monoclinic Tl3PuF7 in Cm by r²SCAN → local magnetic moment on Pu 3.50 μB
orthorhombic LaCo6Zn6 in Immm by r²SCAN → local magnetic moment on La -0.14 μB